CuCdI3 (space group P-31m, no. 162) by r2SCAN+rVV10 → average volume per atom 32 A^3/atom